DFT results

At the ωB97M-V//ωB97X-D3(BJ) level, gaseous CoF (name: cobalt monofluoride) shows a cobalt 4s content of the orbital containing the added electron in the relaxed negative ion of 75 %, a fluorine 2p content of the orbital containing the added electron in the relaxed negative ion of 6 %, an excess-electron orbital weight outside the occupied free-atom shells (relaxed anion) of 16 % and an RMS radius of the excess-electron orbital in the relaxed anion of 2.0 Å.